{"formula": "RbGeSbO5", "sg": "No. 33", "xc": "r²SCAN", "electron effective mass along c [mₑ]": 0.37, "effective mass of electrons along the crystallographic a axis [mₑ]": 0.40, "effective mass of electrons along the crystallographic b axis [mₑ]": 0.41}
{"formula": "ScHfNiIr", "sg": "No. 216", "xc": "r²SCAN", "incompressibility [GPa]": 164}
{"formula": "Ti5TaRu4", "sg": "No. 123", "xc": "r²SCAN", "imaginary part of the interband dielectric function at 3 eV": 26, "imaginary part of the interband dielectric function at 5 eV": 13}
{"formula": "Y2Rh5InGe2", "sg": "No. 127", "xc": "r²SCAN", "ΔH_f [eV per atom]": -0.85}
{"formula": "Ba4Sn3O10", "sg": "No. 139", "xc": "r2SCAN shifted to the HSE06 gap", "n_⊥c (λ = 589 nm)": 2.02, "c-axis refractive index at 589 nm": 2.03}
{"formula": "ScZr2Ga2", "sg": "P4/mbm", "xc": "r²SCAN", "shear modulus of elasticity [GPa]": 67.7, "Young's modulus [GPa]": 168, "ν": 0.24, "volumetric mass density [g/cm3]": 6.08, "B [GPa]": 106, "Ranganathan–Ostoja-Starzewski anisotropy index": 0.67}
{"formula": "Y2Pt2In", "sg": "Cmmm", "xc": "r²SCAN", "unscreened Drude plasma energy [eV]": 4.32, "minimum Drude plasma frequency over polarization directions [eV]": 3.26, "lowest plasmon excitation energy [eV]": 12.54, "plasmonic figure of merit −ε′/ε″ at 633 nm": 0.11, "solar absorptance α_s (opaque) [%]": 43, "visible transmittance T_vis at a film thickness of 10 nm [%]": 31}
{"formula": "Na2LaPaSe4", "sg": "P2/m", "xc": "r2SCAN+rVV10", "distance between the nearest protactinium and selenium atoms [Å]": 2.93, "distance between the nearest sodium and selenium atoms [Å]": 2.99, "distance between the nearest lanthanum and selenium atoms [Å]": 3.00}
{"formula": "Ba3Zn4Ge2", "sg": "C2/m", "xc": "r²SCAN", "elastic stiffness constant C44 [GPa]": 26.1, "elastic stiffness constant C55 [GPa]": 20.2, "elastic stiffness constant C66 [GPa]": 25.6, "elastic stiffness constant C15 [GPa]": -5.5, "elastic stiffness constant C25 [GPa]": 4.3, "elastic stiffness constant C35 [GPa]": -3.1}
{"formula": "Nb14RhZn", "sg": "No. 65", "xc": "r²SCAN", "real part of the dielectric function at 633 nm": -10, "imaginary part of the dielectric constant at a wavelength of 633 nm": 26}
{"formula": "C10H32CoN6O16S2", "sg": "P-1", "xc": "r2SCAN+U+rVV10", "ΔH_f [eV per atom]": -0.73}
{"formula": "Mn5P4", "sg": "No. 87", "xc": "r²SCAN", "ΔH_f [eV per atom]": -0.51}
{"formula": "Cs2Sc2Sb2S", "sg": "No. 139", "xc": "r2SCAN+rVV10", "shear modulus of elasticity [GPa]": 16.8, "Young's modulus [GPa]": 42.5, "ν": 0.26, "volumetric mass density [g/cm3]": 4.48, "B [GPa]": 26.1, "Ranganathan–Ostoja-Starzewski anisotropy index": 4.9}
{"formula": "K2TlBiCl6", "sg": "No. 146", "xc": "r2SCAN+rVV10 shifted to the HSE06 gap", "n_⊥c (λ = 589 nm)": 1.91, "c-axis refractive index at 589 nm": 1.90}
{"formula": "ScCuSi2", "sg": "Cmcm", "xc": "r²SCAN", "R at λ = 450 nm [%]": 54, "R at λ = 550 nm [%]": 56, "R at λ = 633 nm [%]": 56, "R at λ = 650 nm [%]": 57}
{"formula": "V3AuC", "sg": "Pm-3m", "xc": "r2SCAN+SOC", "magnetocrystalline anisotropy coefficient [MJ/m³]": 0.67, "magnetic anisotropy energy (MAE) [meV per magnetic atom]": 0.091}